Calculated properties

According to r2SCAN, ScHf2Zr (Imm2) has an interband ε2 (0.5 eV) of 54, an interband ε2 (0.75 eV) of 50, an interband ε2 (1 eV) of 38, an interband ε2 (1.25 eV) of 27, an interband ε2 (1.5 eV) of 23 and an interband ε2 (2 eV) of 24.
At the r2SCAN level, Pd₂Se₃ (R3̄c, no. 167) shows a states at the Fermi level per eV per atom of its element (Pd 4d) of 0.39 and a states at the Fermi level per eV per atom of its element (Se 4p) of 0.45.
According to r²SCAN+rVV10, IrSF (R3m, no. 160) has a nearest neighbours (Ir–S) of 2.24 Å and a nearest neighbours (Ir–F) of 2.27 Å.
According to r2SCAN, YAgZn₂ (Cmcm, no. 63) has a shear modulus of 23.6 GPa, a Young's modulus of 64.8 GPa, a Poisson ratio of 0.37, a density of 7.17 g/cm³, a hydrostatic bulk modulus of 83.4 GPa and a universal anisotropy index of 1.7.